Calculated properties

r²SCAN+U+rVV10 run on CdMnCl₆ (cadmium manganese chloride) [#166] finished: E_hull = 130 meV per atom, ρ = 2.28 g/cc